Simulation summary

As2Se3 glass, reaction Se-Se + H2O → Se-OH + H-Se of one molecule with one Se-Se bond, at one 2.37 Å bond picked as typical, with the attacked Se bonded to 1 Se and 1 As, and the leaving Se to 1 Se and 1 As at an angle of 101° to the bond, at the transition state by r2SCAN+rVV10 (remark: a learned potential made the glass) -> Bader charge on Se at the site of attack 0.22 e, Bader effective charge of the departing Se atom -0.40 e, atoms-in-molecules (AIM) net charge of the molecule's oxygen -1.08 e, net atomic charge of the transferred H from Bader analysis 0.31 e
GeSe2 glass, reaction Se-Se + HCl → Se-Cl + H-Se of one molecule with one Se-Se bond, at one 2.34 Å bond picked for a low transition state and for a low product, with the attacked Se bonded to 1 Se and 1 Ge, and the leaving Se to 1 Se and 1 Ge at an angle of 101° to the bond, before the molecule comes by r2SCAN+rVV10 (remark: a learned potential made the glass) -> Bader charge on Se at the site of attack -0.24 e, Bader effective charge of the departing Se atom -0.21 e